Simulation summary

Calculations on a Hf atom (bonded to 6 O at 1.98 to 2.29 Å; bonded to the added O; 3.0 Å into the monoclinic HfO2(010) from the electrode's outer plane) at interstitial O (2.0 Å into the monoclinic HfO2(010) from the electrode's outer plane) in a stack of monoclinic HfO2(010) sandwiched between TiN(001) electrodes with an excess of 3.7 O atoms/nm² with PBEsol ΔSCF on r²SCAN geometries (remark: atoms' shifts narrowly missed their lab check; one small model of the interface; includes a wider rearrangement of the stack; the oxide's binding energies are probably too high) yield a Fermi-referenced Hf 4f binding energy of the solid minus the vacuum-referenced value for HfF4 gas of -8.74 eV.
With HSE06 ΔSCF, we obtain for the mean line of the regular Hf atoms inside the amorphous Hf0.5Zr0.5O2 in a stack of Hf0.5Zr0.5O2 on Si(001) with an interfacial SiO2 layer (remark: one small model of the interface) a difference of the Hf 4f binding energy from that of gaseous HfF4 (the solid's counted from the valence band maximum of Si, and the gas's from the vacuum level) of -8.46 eV.